DFT results

Crystal, Symmetry, Functional, Remark, Top optical phonon [cm-1]
ordered In0.5Ga0.5S, R3m, SevenNet-0+D3(BJ) (machine-learned potential), without LO-TO splitting, 316
Ga3Al2P3As2, R3m, GFN1-xTB (tight binding), without LO-TO splitting, 418